Computed values

r²SCAN ΔSCF on r²SCAN+rVV10 geometries run on (2×1)-reconstructed Ge(100) surface with each dimer atom capped by one H, Si atom (in Cl5Si2; bonded to 2 Cl and Si, and to Ge of the surface) of the adsorbed product of the step Ge-H* + Si2Cl6 → Ge-Si(SiCl3)Cl2* + HCl (SiCl3 = trichlorosilyl), 0.78 nm⁻² coverage (remark: not checked against measurements; the product may have lower forms) finished: core-level Si 2p3/2 binding-energy shift (relative to Si bonded to 3 Cl and Si in gaseous Si2Cl6) = -2.94 eV, initial-state part of the Si 2p3/2 shift (relative to Si bonded to 3 Cl and Si in gaseous Si2Cl6) = -0.97 eV, final-state (screening) part of the Si 2p3/2 shift (relative to Si bonded to 3 Cl and Si in gaseous Si2Cl6) = -1.97 eV
r²SCAN ΔSCF on r²SCAN+rVV10 geometries run on clean AlN(10-10) slab, Si atom (in C5H16NSi2; bonded to N and 2 C, and to N of the surface) of reacted SiMe3(NHSiMe3) (split into C5H16NSi2 (on Al and N) and CH3 (on Al)), 0.59 nm⁻² coverage (remark: not checked against measurements; other products may be lower) finished: core-level Si 2p3/2 binding-energy shift (relative to Si bonded to N and 3 C in gaseous SiMe3(NHSiMe3)) = 0.37 eV, initial-state part of the Si 2p3/2 shift (relative to Si bonded to N and 3 C in gaseous SiMe3(NHSiMe3)) = 1.57 eV, final-state (screening) part of the Si 2p3/2 shift (relative to Si bonded to N and 3 C in gaseous SiMe3(NHSiMe3)) = -1.20 eV
r²SCAN ΔSCF on r²SCAN+rVV10 geometries run on uncovered (0001) face of ruthenium, Si atom (in Cl3Si; bonded to 3 Cl, and to Ru of the surface) of the adsorbed product of the step SiCl4 → SiCl3* + Cl*, 0.99 nm⁻² coverage (remark: not checked against measurements; the product may have lower forms) finished: core-level Si 2p3/2 binding-energy shift (relative to Si bonded to 4 Cl in gaseous SiCl4, after adding the adsorbate-free surface's work function) = -3.77 eV, initial-state part of the Si 2p3/2 shift (relative to Si bonded to 4 Cl in gaseous SiCl4, after adding the adsorbate-free surface's work function) = -0.90 eV, final-state (screening) part of the Si 2p3/2 shift (relative to Si bonded to 4 Cl in gaseous SiCl4, after adding the adsorbate-free surface's work function) = -2.87 eV
HSE06 ΔSCF on r²SCAN+rVV10 geometries run on amorphous Al2O3 with 7.2 F per nm², Si atom (bonded to H and 3 Cl) of intact adsorbed SiHCl3, coverage 0.90 per nm² (remark: not checked against measurements; one small patch, and a learned potential made the glass; the surface is metastable, as it has a lower form; at best metastable, as a reacted form is lower) finished: core-level Si 2p3/2 binding-energy shift (relative to Si bonded to H and 3 Cl in gaseous SiHCl3) = 0.12 eV
r²SCAN ΔSCF on r²SCAN+rVV10 geometries run on NH2- and NH-covered beta-phase Si3N4(0001) (6.0 and 6.0 per nm², respectively), Si atom (in a molecule with no bond to the surface; bonded to 4 O) of intact adsorbed Si(OEt)4, 0.67 nm⁻² coverage (remark: not checked against measurements) finished: core-level Si 2p3/2 binding-energy shift (relative to Si bonded to 4 O in gaseous Si(OEt)4) = -0.60 eV, initial-state part of the Si 2p3/2 shift (relative to Si bonded to 4 O in gaseous Si(OEt)4) = 0.17 eV, final-state (screening) part of the Si 2p3/2 shift (relative to Si bonded to 4 O in gaseous Si(OEt)4) = -0.77 eV